monoclinic NbW2SiGe5(010) (space group Cm), 4.7 Å film
functional: DFT (PBEsol)
work function: 4.51 eV

FeSi-type RuSi(001) (space group P2_13), 7.1 Å film
functional: DFT-LDA
work function: 4.99 eV

rhombohedral TiMoC2(10-10) (space group R-3m), 3.5 Å film
functional: DFT (PBE)
work function: 3.85 eV

CoNiGeSi (space group Pmn21), (010) surface, 5.3 Å film
functional: DFT (PBEsol)
work function: 4.78 eV

NiAs-type TiAs(11-20), 3.6 Å film
functional: DFT (PBEsol)
work function: 4.81 eV

orthorhombic PtPdSi2(010) (space group Pmc2_1), 18.3 Å film
functional: vdW-DF
work function: 4.64 eV

Cu3Al2, (001) thin film, about 10 Å thick ({103} on the underlying tetragonal axes), with In for the outermost Al
functional: DFT (PBEsol)
work function: 4.13 eV

orthorhombic ordered Hf0.5Zr0.5Si(010) (space group Pmc2_1), 15.9 Å film
functional: DFT (PBEsol)
work function: 3.92 eV

Cu2TeSe (space group P-6m2), (11-20) surface, 10.1 Å film
functional: DFT-LDA
work function: 5.30 eV

tetragonal InBi(100) (space group P4/nmm), 12.4 Å film
functional: WC
work function: 4.09 eV

HfNbSe4 (space group P2/m), sheet, 2 layers
functional: DFT-LDA
work function: 5.27 eV

CaBi2 (space group Cmcm), (001) surface, 9.0 Å film
functional: DFT (PBEsol)
work function: 3.62 eV